Computed values

Cs2PdI3Cl3 (R3m) by HSEsol => formation energy from the elements -1.11 eV atom⁻¹